Simulation summary

When Cd$_{4}$AtCl$_{7}$ (P1) is calculated with HISS+SOC, the average electron effective mass is 0.43 mₑ. When Ba$_{6}$HfZr$_{3}$O$_{14}$ (Amm2) is calculated with PBEsol, the average electron effective mass is 0.52 mₑ. When In$_{3}$Al$_{2}$PAs$_{4}$ (Imm2) is calculated with r2SCAN+D3(BJ), the average electron effective mass is 0.09 mₑ. When a 2D sheet of WSTe (Pm) (1L) is calculated with mTASK, the average electron effective mass is 0.35 mₑ. When RbLi2AsCl6 (R-3) is calculated with LDA, the average electron effective mass is 1.05 mₑ. When a 2D sheet of Tl$_{2}$O$_{2}$ClBr (Pmm2) (1L) is calculated with r2SCAN+D3(BJ), the average electron effective mass is 0.35 mₑ. We ran r2SCAN on RbKSrCr$_{2}$O$_{8}$ (R3m) and found that its average electron effective mass is 2.98 mₑ. When InMnI3 (C2/m) is calculated with PBEsol (remark: not the ground state; doubtful), the average electron effective mass is 2.53 mₑ. When Ag$_{4}$SiGeS$_{6}$ (P2$_{1}$) is calculated with r2SCAN, the average electron effective mass is 0.25 mₑ. When Ag$_{2}$Al$_{2}$SeS$_{3}$ (C2) is calculated with r2SCAN, the average electron effective mass is 0.22 mₑ. We ran r2SCAN on double perovskite LiLa$_{2}$NbO$_{6}$ and found that its average electron effective mass is 2.13 mₑ. When RbSe$_{3}$ (P$\bar{1}$) is calculated with PBEsol (remark: doubtful: it relaxed to a cell whose proportions differ from the given one's by over 8%), the average electron effective mass is 0.71 mₑ. We ran LDA on HgZnS$_{2}$ (Pmn2$_{1}$) and found that its average electron effective mass is 0.05 mₑ. When MgAlInSnO6 (R3) is calculated with PBEsol, the average electron effective mass is 0.26 mₑ. When K2PbSn2Se4 (C2/m) is calculated with mBEEF, the average electron effective mass is 0.32 mₑ. When Cu$_{2}$ZnSiO$_{4}$ (C2/m) is calculated with r2SCAN, the average electron effective mass is 0.54 mₑ.